Relaxed structures from a DFT study of N on O's site next to N on O's site in ZrO2 (P21/c); on the O site with 4 Zr at a mean 2.21 Å and the O site with 4 Zr at a mean 2.21 Å

They can include metastable forms, forms that only their symmetry keeps from distorting, and reference structures, such as a clean host or a free molecule. Many lattices were held, and may come from another functional. Learned potentials proposed many of the starting structures, and made any amorphous part.

A supercell with the defect (2 N, 94 O and 48 Zr atoms, charge -1, net moment 1 μB), relaxed in HSE06:
144
Lattice="-4.2917 -10.4497 -5.2508 4.2917 -10.4497 5.2508 -11.1685 5.2249 5.2802" pbc="T T T"
Zr -3.389 -10.227 -3.72
O -4.955 -9.104 -2.744
O -4.503 -11.792 -2.496
O -4.49 -6.571 -2.498
O -2.617 -14.773 -1.838
O -7.776 -9.554 -1.821
O -2.629 -9.555 -1.82
O -2.62 -4.336 -1.826
Zr -6.072 -10.663 -1.518
Zr -6.055 -5.448 -1.523
Zr -3.814 -13.281 -1.1
Zr -3.816 -8.06 -1.09
Zr -8.985 -8.008 -1.088
O -2.101 -17.392 -0.8
O -7.253 -12.168 -0.786
O -2.108 -12.163 -0.778
O -7.225 -6.956 -0.796
O -12.456 -6.928 -0.775
O -2.1 -6.95 -0.789
O -0.237 -19.631 -0.128
O -5.375 -14.405 -0.133
O -0.228 -14.404 -0.126
O -10.532 -9.169 -0.107
O -5.377 -9.185 -0.111
O -0.23 -9.181 -0.1
N -10.562 -4.017 -0.113
O -5.372 -3.96 -0.116
O -0.239 -3.957 -0.129
O -4.926 -11.721 0.135
O -4.916 -6.493 0.136
N -10.053 -6.43 0.149
O -3.045 -13.962 0.787
O -8.206 -8.715 0.813
O -3.052 -8.733 0.808
O -13.389 -3.494 0.834
O -8.158 -3.523 0.812
O -3.051 -3.503 0.804
Zr -1.337 -18.064 1.099
Zr -6.489 -12.838 1.113
Zr -1.339 -12.843 1.108
Zr -11.635 -7.569 1.115
Zr -6.489 -7.612 1.115
Zr -1.336 -7.616 1.106
Zr -11.628 -2.441 1.127
Zr -6.491 -2.387 1.114
Zr -1.339 -2.389 1.102
Zr -4.244 -15.456 1.519
Zr 0.919 -15.462 1.527
Zr -9.397 -10.211 1.54
Zr -4.248 -10.234 1.54
Zr 0.904 -10.226 1.535
Zr -4.246 -5.002 1.537
Zr 0.914 -4.992 1.515
Zr -4.246 0.23 1.545
Zr -9.394 -4.997 1.565
O -2.523 -16.57 1.828
O -2.536 -11.352 1.847
O -7.687 -11.34 1.845
O -2.526 -6.111 1.83
O -2.533 -0.889 1.835
O -12.859 -6.119 1.884
O -7.659 -6.121 1.872
O -7.686 -0.896 1.857
O -5.798 -14.335 2.474
O -0.65 -14.333 2.504
O -10.958 -9.099 2.523
O -5.811 -9.108 2.516
O -0.661 -9.104 2.515
O -5.799 -3.88 2.523
O -0.653 -3.88 2.498
O -5.82 1.349 2.515
O -10.971 -3.878 2.58
O -5.35 -17.022 2.708
O -0.2 -6.57 2.745
O -10.51 -11.792 2.773
O -5.364 -11.8 2.766
O -0.208 -11.795 2.761
O -10.523 -6.565 2.814
O -5.337 -6.571 2.765
O -10.502 -1.349 2.774
O -5.355 -1.336 2.77
O -8.663 -14.779 3.418
O -3.463 -14.782 3.406
O -8.635 -9.56 3.444
O -3.485 -9.563 3.429
O 1.665 -9.565 3.429
O -3.476 -4.33 3.432
O -8.636 0.895 3.432
O -8.614 -4.319 3.491
Zr -6.927 -15.905 3.723
Zr -12.073 -10.666 3.749
Zr -6.925 -10.689 3.749
Zr -1.775 -10.682 3.745
Zr -6.918 -5.45 3.75
Zr -1.765 -5.449 3.724
Zr -12.076 -0.23 3.745
Zr -6.919 -0.21 3.747
Zr -12.077 -5.444 3.77
Zr -9.832 -13.289 4.174
Zr -4.685 -13.33 4.173
Zr 0.478 -13.286 4.158
Zr -9.833 -8.062 4.176
Zr -4.679 -8.067 4.161
Zr 0.475 -8.059 4.153
Zr -9.826 -2.833 4.192
Zr -4.675 -2.832 4.167
Zr -9.831 2.387 4.175
O -2.956 -6.958 4.445
O -8.116 -12.185 4.477
O -2.959 -12.162 4.485
O 2.19 -12.172 4.456
O -8.119 -6.949 4.484
O -8.116 -1.706 4.49
O -6.246 -9.189 5.144
O -1.089 -9.183 5.138
O -6.237 -3.951 5.152
O -10.945 -11.715 5.4
O -5.79 -11.73 5.396
O -0.623 -11.718 5.389
O -10.947 -6.495 5.421
O -5.793 -6.499 5.388
O -0.632 -6.494 5.359
O -10.941 -1.267 5.402
O -5.784 -1.26 5.396
O -10.95 3.959 5.405
O -3.914 -8.744 6.05
O 1.239 -8.725 6.049
O -9.069 -8.732 6.075
O -9.074 -3.492 6.095
O -3.912 -3.501 6.056
O -9.071 1.712 6.055
Zr -2.204 -7.617 6.347
Zr -7.356 -7.618 6.373
Zr -7.352 -2.383 6.378
Zr -5.111 -10.239 6.793
Zr -5.112 -5 6.79
O -3.416 -6.131 7.048
O -8.546 -11.346 7.11
O -8.555 -6.121 7.108
O -8.545 -0.887 7.11
O -6.675 -9.113 7.77
O -6.694 -3.879 7.774
O -6.231 -6.571 8.017
Zr -7.784 -5.448 9.002
